DFT results

1. VW2Ga2B4 [Immm]: DFT-r2SCAN formation enthalpy -0.33 eV/atom
2. Sr2CaF6 (101) [I4/mmm]: r2SCAN+rVV10 surface energy per unit area 0.67 J m-2
3. Ce3O [P6322]: DFT-r2SCAN bulk modulus 39 GPa
4. CsSc3Te5 [C2/m]: r2SCAN+rVV10 mass density 5.09 g/cm3, signed distance to the hull of all other phases (positive above) 15 meV/atom, cohesive energy (E_coh) 4.36 eV/atom
5. RbNaGe2O5 [P21]: DFT-HSE06 computed electronic band gap 4.92 eV
6. Na6Ca4(O2)(SO4)6 [P1]: derived from HSE06, and from the study of self-trapping (r2SCAN, with the carrier's self-interaction removed) computed Eg − STH level depth 1.77 eV
7. Ti4Ir2B3C2 [P-3m1], no spin: DFT-r2SCAN volume per atom 10.6 Å^3/atom
8. Rb5Gd2Sc3O10 [Cmcm]: an estimate of Ce³⁺'s light (r2SCAN+U ΔSCF and a learned potential's force constants, scaled to measurement) estimated photon energy of 5d → 4f emission from trivalent cerium 1.85 eV